Simulation summary

MoCl4 + N2O → MoOCl4 + N2 (O transfer, gas phase); ωB97M-V//ωB97X-D3(BJ) (remark: this method missed its lab check on transition metals' reaction enthalpies); enthalpy change of the reaction at 298 K: -254.8 kJ mol⁻¹; ΔrG(100 °C, 1 bar): -247.5 kJ mol⁻¹; ΔrG(200 °C, 1 bar): -246.3 kJ mol⁻¹; ΔrG(300 °C, 1 bar): -245.3 kJ mol⁻¹; ΔrG(400 °C, 1 bar): -244.4 kJ mol⁻¹
gas-phase reaction Ni(MeCp)2 + H2 → Ni(MeCp)H + MeCpH; ωB97M(2)//PBE0-D3(BJ) (remark: not checked against measurements); reaction enthalpy ΔHr at T = 298 K: 186.6 kJ mol⁻¹